With PBEsol+DMFT, we obtain for molybdenum dinitride [P6₃/mmc] (at 10 GPa) a largest lasting moment of a d shell in the paramagnet of 0.046 μB and a largest instantaneous moment of a d shell of 1.659 μB.

With MACE-MPA-0 (machine-learned potential), we obtain for TlScF₆ [R-3] (at 5 GPa) a volume of 13.8 Å³ per atom.

With PBEsol, we obtain for Ca₂TaNO₃ [Cmcm] (remark: without LO-TO splitting) a top optical phonon of 1012 cm⁻¹.

With LMBJ, we obtain for Tl₃InF₄ [I4mm] a mean electron mass of 0.39 electron masses.

Calculations on Ba₂InO₃Cl [P4/nmm] with r²SCAN+D3(BJ) yield an energy of formation of -2.65 eV per atom.

Calculations on bismuth oxyselenide [I4/mmm] (+3.6% shear strain between [100] and [001]) with r2SCAN yield a mean distance to the nearest neighbour of 2.476 Å, a shortest distance from O to its first shell of neighbours of 2.291 Å and a longest distance from O to its first shell of neighbours of 2.351 Å.

With r²SCAN+rVV10, we obtain for PbGe8C [R3m] (remark: doubtful) a density of states within about 0.2 eV of the Fermi level of 0.079 states/eV per atom.

With HSE06, we obtain for Rb₂TiCl₄Br₂ [I4/mmm] an energy of formation of -1.88 eV per atom.